Calculated properties

Q: What does PBEsol (partly with r²SCAN force constants) + T-matrix and Boltzmann transport give for P_Zn in ZnInGaO4 (indium gallium zinc oxide) (R3m) (ordered model, charge +3, no free-carrier scattering, 1e20 defects/cm³) (remark: the same calculation in r2SCAN missed its lab check on dopants that give free carriers; the defect's scattering is probably a little low; the real, disordered material conducts heat much less well)?
A: The mean phonon-defect scattering rate from the force-constant change alone (0.5 THz) is 0.083 ns⁻¹ and the mean phonon-defect scattering rate from the force-constant change alone (1 THz) is 1.7 ns⁻¹.

Q: What does PBEsol (partly with r²SCAN force constants) + T-matrix and Boltzmann transport give for Ir_Ga in beta-gallium oxide (C2/m) (octahedral Ga site, neutral, 1e20 defects/cm³) (remark: the same calculation in r2SCAN missed its lab check)?
A: The mean phonon-defect scattering rate from the force-constant change alone (1.5 THz) is 0.59 ns⁻¹, the mean phonon-defect scattering rate from the force-constant change alone (2 THz) is 2.2 ns⁻¹, the mean phonon-defect scattering rate from the force-constant change alone (3 THz) is 11 ns⁻¹, the mean phonon-defect scattering rate from the force-constant change alone (4 THz) is 27 ns⁻¹ and the mean phonon-defect scattering rate from the force-constant change alone (6 THz) is 51 ns⁻¹.

Task: estimate the r²SCAN + T-matrix and Boltzmann transport result for Fe_i in zinc-blende GeSi (F-43m) (ordered model, charge +1, 3 unpaired electrons, no free-carrier scattering, 1e20 defects/cm³) (remark: this method missed its lab check on dopants that give free carriers; leaves out scattering by the defect's spin or reorientation; rough, as its electronic state depends on the k-points; the real, disordered material conducts heat much less well).
Answer: mean phonon-defect scattering rate from the force-constant change alone (0.5 THz) 0.0040 ns⁻¹, mean phonon-defect scattering rate from the force-constant change alone (1 THz) 0.077 ns⁻¹, mean phonon-defect scattering rate from the force-constant change alone (1.5 THz) 0.59 ns⁻¹, mean phonon-defect scattering rate from the force-constant change alone (2 THz) 11 ns⁻¹, mean phonon-defect scattering rate from the force-constant change alone (3 THz) 41 ns⁻¹ and mean phonon-defect scattering rate from the force-constant change alone (4 THz) 24 ns⁻¹

Task: estimate the r²SCAN + T-matrix and Boltzmann transport result for Ta_Al in wurtzite aluminum nitride (charge +1, 1 unpaired electron, no free-carrier scattering, 1e20 defects/cm³) (remark: this method missed its lab check on dopants that give free carriers; the defect's scattering is probably a little low; leaves out scattering by the defect's spin or reorientation; the force constants are rough).
Answer: mean phonon-defect scattering rate from the force-constant change alone (2 THz) 1.3 ns⁻¹, mean phonon-defect scattering rate from the force-constant change alone (3 THz) 9.3 ns⁻¹, mean phonon-defect scattering rate from the force-constant change alone (4 THz) 69 ns⁻¹, mean phonon-defect scattering rate from the force-constant change alone (6 THz) 130 ns⁻¹, mean phonon-defect scattering rate from the force-constant change alone (8 THz) 84 ns⁻¹ and mean phonon-defect scattering rate from the force-constant change alone (12 THz) 65 ns⁻¹

Task: estimate the HSE06 (partly with r²SCAN force constants) + T-matrix and Boltzmann transport result for S_N in beta-silicon nitride (P6_3/m) (2c (on the threefold axis) N site, charge -1, no free-carrier scattering, 1e20 defects/cm³) (remark: the same calculation in r2SCAN missed its lab check on dopants that give free carriers; the defect's scattering is probably a little low; this method makes the pure crystal's conductivity far too high).
Answer: mean phonon-defect scattering rate from the force-constant change alone (2 THz) 0.52 ns⁻¹, mean phonon-defect scattering rate from the force-constant change alone (3 THz) 7.5 ns⁻¹, mean phonon-defect scattering rate from the force-constant change alone (4 THz) 9.6 ns⁻¹, mean phonon-defect scattering rate from the force-constant change alone (6 THz) 140 ns⁻¹, mean phonon-defect scattering rate from the force-constant change alone (8 THz) 140 ns⁻¹ and mean phonon-defect scattering rate from the force-constant change alone (12 THz) 130 ns⁻¹

Task: estimate the HSE06 (partly with r²SCAN force constants) + T-matrix and Boltzmann transport result for N_i in zincite (zinc oxide) (charge +1, 2 unpaired electrons, no free-carrier scattering, 1e20 defects/cm³) (remark: the same calculation in r2SCAN missed its lab check on dopants that give free carriers; the defect's scattering is probably a little low; leaves out scattering by the defect's spin or reorientation; from a small supercell, whose images affect the defect strongly; the longest shear waves are probably too slow).
Answer: mean phonon-defect scattering rate from the force-constant change alone (0.5 THz) 0.017 ns⁻¹ and mean phonon-defect scattering rate from the force-constant change alone (1 THz) 0.23 ns⁻¹

Task: estimate the r²SCAN + T-matrix and Boltzmann transport result for Ru on Si's site in 4H-SiC (P63mc) (4H polytype, hexagonal (h) Si site, charge +1, 1 unpaired electron, no free-carrier scattering, 1e20 defects/cm³) (remark: this method missed its lab check on dopants that give free carriers; the defect's scattering is probably a little low; leaves out scattering by the defect's spin or reorientation; rough, as its electronic state depends on the k-points; sensitive to a small gap between the defect's levels).
Answer: mean phonon-defect scattering rate from the force-constant change alone (2 THz) 0.093 ns⁻¹, mean phonon-defect scattering rate from the force-constant change alone (3 THz) 0.49 ns⁻¹, mean phonon-defect scattering rate from the force-constant change alone (4 THz) 1.6 ns⁻¹, mean phonon-defect scattering rate from the force-constant change alone (6 THz) 19 ns⁻¹, mean phonon-defect scattering rate from the force-constant change alone (8 THz) 110 ns⁻¹ and mean phonon-defect scattering rate from the force-constant change alone (12 THz) 63 ns⁻¹

Task: estimate the r²SCAN + T-matrix and Boltzmann transport result for interstitial Cr in BN (F-43m) (neutral, 1e20 defects/cm³) (remark: this method missed its lab check; rough, as an atom is too loosely held to be harmonic).
Answer: mean phonon-defect scattering rate from the force-constant change alone (3 THz) 150 ns⁻¹, mean phonon-defect scattering rate from the force-constant change alone (4 THz) 62 ns⁻¹, mean phonon-defect scattering rate from the force-constant change alone (6 THz) 72 ns⁻¹, mean phonon-defect scattering rate from the force-constant change alone (8 THz) 250 ns⁻¹, mean phonon-defect scattering rate from the force-constant change alone (12 THz) 230 ns⁻¹ and mean phonon-defect scattering rate from the force-constant change alone (16 THz) 230 ns⁻¹